Computed values

| compound | space group | system | functional | mean atomic volume [Å3/atom] |
|---|---|---|---|---|
| RbTlPtI6 | F-43m, #216 | - | PW91 | 40.8 |
| Hg2SeTe | P4/mmm, #123 | - | MACE-MPA-0 (machine-learned potential) | 27.1 |
| Sb2AsPO10 | C2 | -2.25% uniaxial strain along [001] | PET-OMAD-S (machine-learned potential) | 12.9 |
| orthorhombic Ca2Si | - | - | PET-OMAD-S (machine-learned potential) | 26.5 |